Simulation summary

Sc2InSe4Cl (C2/m) by PBEsol → elastic Debye temperature θD 296.8 K
Hf4Pt3Co (Pm) by PBEsol → elastic Debye temperature θD 231.4 K
BaAg2ZnSb (Imm2) by PBEsol → elastic Debye temperature θD 184.6 K
CsCaBi (P4/nmm), pressure: 3 GPa by PBEsol → elastic Debye temperature θD 114.3 K
CsLuTe2 (P63/mmc) by PBEsol → elastic Debye temperature θD 167.4 K
Hf3AlP (Cmcm) by r2SCAN → elastic Debye temperature θD 299.1 K
TiNbW2Al12 (Pmmm) by PBEsol → elastic Debye temperature θD 553.7 K
NbZr2Ru4Ge2Si2 (Immm) by PBEsol → elastic Debye temperature θD 432.4 K
CaLaPt2Si4 (Amm2) by PBEsol → elastic Debye temperature θD 328.6 K
V2CrTi (P4/mmm) by r2SCAN → elastic Debye temperature θD 331.0 K
Mn5Pt (Cmmm) by MACE-MPA-0 (machine-learned potential) → elastic Debye temperature θD 384.0 K
Sr2PbO4-type cadmium orthostannate by PBEsol → elastic Debye temperature θD 360.6 K
RhAgRu6 (P2/m) by r2SCAN → elastic Debye temperature θD 481.8 K
BaTaNO2 (P4/mmm) by r2SCAN → elastic Debye temperature θD 543.1 K
ordered Hg0.25Zn0.75S (R3m) by PBEsol → elastic Debye temperature θD 279.1 K
Sc4GeSe3 (Cmmm) by HISS → elastic Debye temperature θD 410.6 K
AlB4N5 (I-4m2) by GFN1-xTB (tight binding) → elastic Debye temperature θD 1402 K
Ba7Y3O2 (Cmmm), in the Ba7In3O2 lattice by r2SCAN → elastic Debye temperature θD 149.1 K
TiRuFeAl (F-43m) by PBEsol → elastic Debye temperature θD 521.0 K
TiRuIr2 (P4/mmm) by r2SCAN → elastic Debye temperature θD 432.7 K
SrRhO6Br (P312) by PBEsol → elastic Debye temperature θD 432.9 K
CaPdAg (Imma) by PBEsol → elastic Debye temperature θD 279.1 K
TlCaSbBr6 (P312) by PBEsol → elastic Debye temperature θD 108.7 K
ordered Cu2In0.5Al0.5 (C2/m) by r2SCAN → elastic Debye temperature θD 349.5 K